Computed values

formula; space group; theory; cell volume per atom [Å³ per atom]
BeP2; No. 33; HSE06; 16.3
Ag2Te5; R-3m; vdW-DF-cx; 26.7
LiMo2N3; No. 194; r²SCAN; 9.6
HfIrSn; No. 190; r²SCAN; 18.9
CdZnSnTe4; No. 82; r²SCAN; 34.2
CaPb4Te5; No. 12; r2SCAN+rVV10; 33.8
ordered Sr0.4Ca0.6Si; No. 63; r²SCAN; 25.3
HgGa2S2; No. 164; r2SCAN+rVV10; 22.9